ZrCuAu2 (Pmmn, No. 59); r2SCAN; zirconium 4d density of states at the Fermi energy per eV per zirconium atom: 1.04; copper 3d density of states at the Fermi energy per eV per copper atom: 0.075; gold 5d density of states at the Fermi energy per eV per gold atom: 0.095
MgRu5Ga6 (Immm, No. 71); r2SCAN; ruthenium 4d density of states at the Fermi energy per eV per ruthenium atom: 0.34; gallium 4s density of states at the Fermi energy per eV per gallium atom: 0.013; gallium 4p density of states at the Fermi energy per eV per gallium atom: 0.089
Sc6C3P (P21/m, No. 11); r2SCAN; scandium 3d density of states at the Fermi energy per eV per scandium atom: 0.58; carbon 2p density of states at the Fermi energy per eV per carbon atom: 0.053; phosphorus 3p density of states at the Fermi energy per eV per phosphorus atom: 0.043
Ti2Nb3Ru (P63/mmc); r2SCAN; titanium 3d density of states at the Fermi energy per eV per titanium atom: 0.63; niobium 4d density of states at the Fermi energy per eV per niobium atom: 0.49; ruthenium 4d density of states at the Fermi energy per eV per ruthenium atom: 0.19